formula & symmetry & method & remark & mean electron mass [electron masses] \\
\hline
rhombohedral CuSTeY & R$\bar{3}$m & LDA & - & 0.47 \\
monoclinic Mg$_4$O$_2$S$_3$Sr & Cm & GGA-PBEsol & - & 0.28 \\
cubic AsAuBaCa & F$\bar{4}$3m & TM & - & 0.14 \\
Cs5F4Br & C2/m & r²SCAN & - & 0.45 \\
rhombohedral Bi$_2$Se$_6$Sr$_3$ & R$\bar{3}$m & r2SCAN+D3(BJ) & - & 0.29 \\
NaAgS & P4/nmm & mBEEF & doubtful: the cell isn't fully relaxed & 0.20 \\
In2SSe2 & I41md & r²SCAN & - & 0.24 \\
tetragonal AuLaOS & P4/nmm & r²SCAN & - & 0.29 \\
BaAgBiS3 & No. 11 & r²SCAN & - & 0.40 \\
monoclinic AsMg$_5$P$_7$ & Cm & LDA & doubtful: the gap is so narrow that the bands may be inverted & 0.25 \\
trigonal Sb$_2$Sn$_2$Te$_5$ & P$\bar{3}$m1 & mBEEF & - & 0.09 \\
orthorhombic Al$_3$GaInN$_5$ & Imm2 & revTPSS & - & 0.22 \\
monoclinic Ag$_2$GeHgS$_3$Se & Cm & HSE12s & - & 0.14 \\
tetragonal AuI$_2$K$_3$ & I4/mmm & r2SCAN+D3(BJ) & - & 0.64 \\
orthorhombic Mg$_4$PbSe$_5$ & Imm2 & HLE17 & - & 0.97 \\
Ag2HgSiS2Se2 & Fmm2 & r2SCAN+SOC & - & 0.13 \\